Simulation summary

* Co₄Ga₃Ge (No. 229): r²SCAN (remark: not an altermagnet) transport spin polarization for the optimal current direction 0.00 %, max. AM spin splitting 0.00 eV, mean altermagnetic band splitting 0.000 eV
* Cu₅FeO₈ (No. 2): r²SCAN+U (remark: not an altermagnet) transport spin polarization for the optimal current direction 0.00 %, max. AM spin splitting 0.00 eV, mean altermagnetic band splitting 0.000 eV
* SrGd₂O₄ (No. 62): r²SCAN (remark: not an altermagnet) transport spin polarization for the optimal current direction 0.00 %, max. AM spin splitting 0.00 eV, mean altermagnetic band splitting 0.000 eV
* CeCo₉Ge₄ (No. 140): r²SCAN (remark: not an altermagnet) transport spin polarization for the optimal current direction 0.00 %, max. AM spin splitting 0.00 eV, mean altermagnetic band splitting 0.000 eV
* CaCoN (No. 131): r²SCAN (remark: not an altermagnet) transport spin polarization for the optimal current direction 0.00 %, max. AM spin splitting 0.00 eV, mean altermagnetic band splitting 0.000 eV